Computed values

crystal & case & theory & remark & result \\
\hline
bare TiN(100) & reaction C2H5O* → C2H4O + H* at a full inhibitor layer of ethanol (bound by EtOH → C2H5O* + ½ H2; 6.7 per nm²), 1.78 nm² cell & transition-state theory on optB88-vdW//r2SCAN+rVV10 & r2SCAN+rVV10 missed its lab check on layers' densities and losses; a structure isn't fully relaxed; an approximate top, which may be no true saddle; other bonds change too; the reference surface relaxed to a lower form; the saddle may be that of another motion; with estimated vibrations & log10 of the net rate per site in s⁻¹, ignoring competing reactions (150 °C) -18.8; log10 of the net rate per site in s⁻¹, ignoring competing reactions (250 °C) -12.7; log10 of the net rate per site in s⁻¹, ignoring competing reactions (350 °C) -8.5; log10 of the net rate per site in s⁻¹, ignoring competing reactions (450 °C) -5.4 \\
amorphous HfO2 with 6.7 OH per nm² & reaction O-[C4H12NSi]* + Hf(NMe2)4 → O-Hf(NMe2)3* + [C4H12NSi]NMe2 (Hf(NMe2)4 = tetrakis(dimethylamido)hafnium) at a full inhibitor layer of bis(dimethylamino)dimethylsilane (bound by SiMe2(NMe2)2 + H* → SiC4H12N* + C2H7N; 1.7 per nm²), 1.19 nm² cell, gas at 10 Pa & transition-state theory on optB88-vdW//r2SCAN+rVV10 & not checked against measurements; a higher saddle may lie on the way; an unconfirmed saddle; one patch of a glass that a learned potential made; other bonds change too; with estimated vibrations & log10 of the net rate per site in s⁻¹, ignoring competing reactions (150 °C) -14.6; log10 of the net rate per site in s⁻¹, ignoring competing reactions (250 °C) -13.2; log10 of the net rate per site in s⁻¹, ignoring competing reactions (350 °C) -12.2 \\
methylated amorphous SiO2 (a model of SiOCH), with 2.8 Si-CH3 and 1.4 OH per nm² & reaction O-H* + Si(nBu)(OH)3 → O-Si(nBu)(OH)2* + H2O (Si(nBu)(OH)3 = butyltrihydroxysilane), 1.45 nm² cell, gas at 10 Pa & transition-state theory on r2SCAN+rVV10 & this method missed its lab check on sticking probabilities; one patch of a glass that a learned potential made; the slab may have a lower form & log10 of the net rate per site in s⁻¹, ignoring competing reactions (150 °C) -7.6; log10 of the net rate per site in s⁻¹, ignoring competing reactions (250 °C) -6.9; log10 of the net rate per site in s⁻¹, ignoring competing reactions (350 °C) -6.5; log10 of the net rate per site in s⁻¹, ignoring competing reactions (450 °C) -6.1 \\
clean tungsten (110) surface & tetrakis(dimethylamido)hafnium adsorbed on a full inhibitor layer of dichlorodimethylsilane (bound by SiMe2Cl2 → SiC2H6* + 2 Cl*; 2.0 per nm²), 1.48 nm² supercell & r2SCAN+rVV10 & not checked against measurements; the inhibitors move aside, over an unknown barrier & molecular adsorption energy (negative if bound) -0.86 eV \\